{"compound": "CoMnRhTi", "space_group": "F-43m, No. 216", "method": "AM05", "density of states within about 0.2 eV of the Fermi level [states/eV per atom]": 0.457, "mean Fermi velocity [10⁵ m/s]": 2.932, "spin polarisation near the Fermi level [%]": 6.15, "largest spin moment on one atom [μB]": 3.451}
{"compound": "HfMo2N3 (10-10) surface", "space_group": "P6_322, No. 182", "system": "d_slab = 4.3 Å", "method": "HISS", "density of states within about 0.2 eV of the Fermi level [states/eV per atom]": 0.361}
{"compound": "Cu5Pd4 (1 1 0) surface", "space_group": "I4/mmm, No. 139", "system": "d_slab = 5.7 Å", "method": "BEEF-vdW", "remark": "doubtful", "density of states within about 0.2 eV of the Fermi level [states/eV per atom]": 0.481}
{"compound": "IrPd2Sn4", "system": "(10-11)-cut slab, ca. 11 Å thick, in the ordered crystal's own setting, outermost Sn sites occupied by Pb", "method": "v2-sregTM", "density of states within about 0.2 eV of the Fermi level [states/eV per atom]": 0.481}
{"compound": "Ga5InMg6 (0 1 0) surface", "space_group": "C2/m, No. 12", "system": "d_slab = 19.3 Å", "method": "hybrid DFT (HSE06)", "density of states within about 0.2 eV of the Fermi level [states/eV per atom]": 0.356}
{"compound": "PSnSr4 (1 0 1) surface", "space_group": "P4/mmm, No. 123", "system": "d_slab = 4.4 Å", "method": "r²SCAN+D3(BJ)-ATM+SOC", "density of states within about 0.2 eV of the Fermi level [states/eV per atom]": 0.627}
{"compound": "PdSn2SrZn", "system": "(100)-cut slab, ca. 9 Å thick, in the ordered crystal's own setting, outermost Pd sites occupied by Au", "method": "DFT (LDA)", "density of states within about 0.2 eV of the Fermi level [states/eV per atom]": 0.464}
{"compound": "Ge2PdY3Zn3 (10-10) surface", "space_group": "P-62m, No. 189", "system": "d_slab = 11.8 Å", "method": "r²SCAN+D3(BJ)", "density of states within about 0.2 eV of the Fermi level [states/eV per atom]": 0.454}